DFT results

HISS predicts that interstitial H in amorphous In-Ga-Zn oxide (In:Ga:Zn = 2:2:1) (mean over sites) (remark: a learned potential made the glass; not checked against measurements; only 11 of 32 sites gave a value; in r2SCAN it would probably ionise first at some sites; a larger cell would probably lower r2SCAN's barrier at most sites) has a lowest single-hop barrier (charge -1, from H on metal to a hydroxyl) of 1.44 eV. HSE06 (relaxed in HSE06) gives a V_O+2H complex in a-InGaO (In:Ga = 1:2) (mean over sites) (remark: a learned potential made the glass; not checked against measurements; a larger cell would probably lower r2SCAN's barrier at some sites) a lowest single-hop barrier (charge 0, from two H on metals to H2) of 1.91 eV and a lowest single-hop barrier (charge 0, from two H on metals to one H on metal and a hydroxyl) of 1.30 eV. HSE06 hybrid DFT predicts that H_O in low-density a-InGaZnO4 (5.24 g/cm³) (mean over 4 sites with 2 Ga + 1 Zn around the site) (remark: a learned potential made the glass; not checked against measurements) has a lowest single-hop barrier (charge +1, H moves among the metals) of 1.33 eV. HSE06 hybrid DFT predicts that hydrogen interstitial defect in a-In-Ga-O, In/Ga = 1/1 (mean over sites) (remark: a learned potential made the glass; not checked against measurements) has a lowest single-hop barrier (charge +1, the proton moves to another O) of 0.73 eV. HISS predicts that amorphous In-Zn-O (In:Zn = 1:5) containing one interstitial H2 molecule (mean over sites beside voids) (remark: a learned potential made the glass; not checked against measurements) has a lowest single-hop barrier (charge 0, from H2 to one H on metal and a hydroxyl) of 0.48 eV and a lowest single-hop barrier (charge 0, H2 moves to another place) of 0.70 eV. HISS predicts that hydrogen interstitial (H_i) in a-In-Ga-Zn-O with In:Ga:Zn = 1:2:1 (mean over sites) (remark: a learned potential made the glass; not checked against measurements) has a lowest single-hop barrier (charge +1, the proton moves to another O) of 0.87 eV. HSE06 hybrid DFT gives hydrogen interstitial defect in a-Ga-Zn-O, Ga/Zn = 2/1 (mean over 6 sites with 1 Ga around the site) (remark: a learned potential made the glass; not checked against measurements) a lowest single-hop barrier (charge -1, from H on metal to a hydroxyl) of 1.93 eV. HSE06 hybrid DFT predicts that one H atom captured in an O vacancy in a-InGaZnO_x (In:Ga:Zn = 1:4:1) (mean over 5 sites with 3 Ga around the site) (remark: a learned potential made the glass; not checked against measurements) has a lowest single-hop barrier (charge +1, from H on metal to a hydroxyl) of 1.36 eV. HSE06 hybrid DFT gives hydrogen interstitial defect in a-In-Ga-O, In/Ga = 3/1 (mean over sites) (remark: a learned potential made the glass; not checked against measurements) a lowest single-hop barrier (charge +1, the proton moves to another O) of 0.56 eV. HISS predicts that amorphous In-Ga-O (In:Ga = 2:1) containing one interstitial H2 molecule (mean over sites beside voids) (remark: a learned potential made the glass; not checked against measurements) has a lowest single-hop barrier (charge 0, from H2 to one H on metal and a hydroxyl) of 0.83 eV and a lowest single-hop barrier (charge 0, H2 moves to another place) of 1.17 eV. HSE06 hybrid DFT predicts that an interstitial H2 molecule in amorphous In-Ga-Zn oxide (In:Ga:Zn = 1:1:2) (mean over sites beside voids) (remark: a learned potential made the glass; not checked against measurements) has a lowest single-hop barrier (charge 0, from H2 to one H on metal and a hydroxyl) of 0.51 eV and a lowest single-hop barrier (charge 0, H2 moves to another place) of 0.90 eV. HSE06 (relaxed in HSE06) gives hydrogen interstitial (H_i) in a-In-Ga-Zn-O with In:Ga:Zn = 2:1:3 (mean over sites) (remark: a learned potential made the glass; not checked against measurements; in r2SCAN it would probably ionise first at some sites) a lowest single-hop barrier (charge -1, H moves among the metals) of 0.79 eV. HISS gives two H sitting in one O vacancy of amorphous Ga2O3 (mean over sites) (remark: a learned potential made the glass; not checked against measurements) a lowest single-hop barrier (charge 0, from two H on metals to H2) of 1.62 eV, a lowest single-hop barrier (charge 0, H moves among the metals) of 0.90 eV and a lowest single-hop barrier (charge 0, from two H on metals to one H on metal and a hydroxyl) of 1.56 eV. HSE06 hybrid DFT gives hydrogen interstitial defect in a-In-Zn-O, In/Zn = 1/2 (mean over 9 sites with 1 In + 2 Zn around the hydroxyl's O) (remark: a learned potential made the glass; not checked against measurements) a lowest single-hop barrier (charge +1, the proton moves to another O) of 0.74 eV. HSE06 hybrid DFT predicts that oxygen vacancy in amorphous In–Ga–Zn–O (In:Ga:Zn = 1:1:4) (mean over 3 sites with 1 In + 1 Ga + 1 Zn around the O site) (remark: a learned potential made the glass; not checked against measurements) has a lowest single-hop barrier (charge +2, the vacancy moves) of 0.60 eV. HSE06 (relaxed in HSE06) predicts that hydrogen interstitial (H_i) in a-In-Ga-Zn-O with In:Ga:Zn = 4:2:3 (mean over sites) (remark: a learned potential made the glass; not checked against measurements; in r2SCAN it would probably ionise first at some sites) has a lowest single-hop barrier (charge -1, H moves among the metals) of 0.78 eV. r2SCAN meta-GGA predicts that two H sitting in one O vacancy of amorphous In-Ga-Zn oxide having In:Ga:Zn = 10:1:1 (mean over sites) (remark: a learned potential made the glass; not checked against measurements; in r2SCAN it would probably ionise first at some sites) has a lowest single-hop barrier (charge 0, H moves among the metals) of 0.97 eV. HSE06 (relaxed in HSE06) gives hydrogen interstitial (H_i) in a-In-Ga-Zn-O with In:Ga:Zn = 2:1:2 (mean over sites) (remark: a learned potential made the glass; not checked against measurements; in r2SCAN it would probably ionise first at some sites) a lowest single-hop barrier (charge -1, H moves among the metals) of 0.88 eV. HSE06 hybrid DFT gives hydrogen interstitial defect in a-In-Zn-O, In/Zn = 2/1 (mean over 4 sites with 2 In around the hydroxyl's O) (remark: a learned potential made the glass; not checked against measurements) a lowest single-hop barrier (charge +1, the proton moves to another O) of 0.91 eV. HSE06 (relaxed in HSE06) gives a V_O+2H complex in a-InZnO (In:Zn = 1:3) (mean over sites) (remark: a learned potential made the glass; not checked against measurements; in r2SCAN it would probably ionise first at some sites; a larger cell would probably lower r2SCAN's barrier at some sites) a lowest single-hop barrier (charge 0, from two H on metals to one H on metal and a hydroxyl) of 1.29 eV. HSE06 (relaxed in HSE06) gives hydrogen interstitial (H_i) in a-In-Ga-Zn-O with In:Ga:Zn = 2:1:1 (mean over sites) (remark: a learned potential made the glass; not checked against measurements; in r2SCAN it would probably ionise first at some sites) a lowest single-hop barrier (charge -1, H moves among the metals) of 0.82 eV. r2SCAN meta-GGA gives two H sitting in one O vacancy of amorphous In-Ga-Zn oxide having In:Ga:Zn = 3:1:2 (mean over sites) (remark: a learned potential made the glass; not checked against measurements; in r2SCAN it would probably ionise first at some sites) a lowest single-hop barrier (charge 0, H moves among the metals) of 0.78 eV. r2SCAN meta-GGA gives a substitutional H on an O site in amorphous gallium zinc oxide (Ga/Zn = 1/2) (mean over sites) (remark: a learned potential made the glass; not checked against measurements) a lowest single-hop barrier (charge +1, from H on metal to a hydroxyl) of 1.27 eV and a lowest single-hop barrier (charge +1, H moves among the metals) of 1.78 eV. HISS gives oxygen vacancy in amorphous indium–zinc oxide (In:Zn atomic ratio 5:1) (mean over sites) (remark: a learned potential made the glass; not checked against measurements) a lowest single-hop barrier (charge +2, the vacancy moves) of 0.61 eV. HSE06 (relaxed in HSE06) predicts that (H2)_i in amorphous In–Ga–Zn–O (In:Ga:Zn = 5:1:6) (mean over sites beside voids) (remark: a learned potential made the glass; not checked against measurements) has a lowest single-hop barrier (charge 0, from H2 to one H on metal and a hydroxyl) of 0.44 eV and a lowest single-hop barrier (charge 0, H2 moves to another place) of 1.05 eV. HISS gives interstitial H in amorphous In-Ga-Zn oxide (In:Ga:Zn = 2:3:1) (mean over sites) (remark: a learned potential made the glass; not checked against measurements; only 13 of 32 sites gave a value; in r2SCAN it would probably ionise first at some sites; a larger cell would probably lower r2SCAN's barrier at some sites) a lowest single-hop barrier (charge -1, from H on metal to a hydroxyl) of 1.33 eV. HSE06 hybrid DFT gives hydrogen interstitial (H_i) in a-In-Ga-Zn-O with In:Ga:Zn = 3:2:1 (mean over 8 sites with 2 In + 1 Ga around the hydroxyl's O) (remark: a learned potential made the glass; not checked against measurements) a lowest single-hop barrier (charge +1, the proton moves to another O) of 0.72 eV. HSE06 hybrid DFT gives hydrogen interstitial defect in a-Ga-Zn-O, Ga/Zn = 1/5 (mean over 16 sites with 3 Zn around the hydroxyl's O) (remark: a learned potential made the glass; not checked against measurements) a lowest single-hop barrier (charge +1, the proton moves to another O) of 0.81 eV. HSE06 hybrid DFT predicts that oxygen vacancy in amorphous gallium–zinc oxide (Ga:Zn atomic ratio 5:1) (mean over 17 sites with 3 Ga around the O site) (remark: a learned potential made the glass; not checked against measurements) has a lowest single-hop barrier (charge +2, the vacancy moves) of 0.67 eV. HSE06 hybrid DFT predicts that oxygen vacancy in amorphous In–Ga–Zn–O (In:Ga:Zn = 4:1:1) (mean over 4 sites with 4 In around the O site) (remark: a learned potential made the glass; not checked against measurements) has a lowest single-hop barrier (charge +2, the vacancy moves) of 0.67 eV. HSE06 hybrid DFT gives hydrogen interstitial (H_i) in a-In-Ga-Zn-O with In:Ga:Zn = 5:1:3 (mean over sites) (remark: a learned potential made the glass; not checked against measurements; only 4 of 24 sites gave a value; in r2SCAN it would probably ionise first at some sites; a larger cell would probably lower r2SCAN's barrier at most sites) a lowest single-hop barrier (charge -1, from H on metal to a hydroxyl) of 0.97 eV. HSE06 hybrid DFT gives one H atom captured in an O vacancy in a-InGaZnO_x (In:Ga:Zn = 3:1:1) (mean over 4 sites with 2 In + 2 Zn around the site) (remark: a learned potential made the glass; not checked against measurements; in r2SCAN it would probably ionise first at some sites) a lowest single-hop barrier (charge +1, from H on metal to a hydroxyl) of 1.23 eV and a lowest single-hop barrier (charge +1, H moves among the metals) of 1.69 eV.